First-principles data

Compound & Symmetry & System & Method & Closest yttrium–phosphorus distance, charge state 0 [Å] & off-center displacement of Y (charge state 0) [Å] \\
\hline
GaAl3P4 & P-43m & Y on Al's site, an ordered alloy & hybrid DFT (HSE06) & 2.64 & 0.03 \\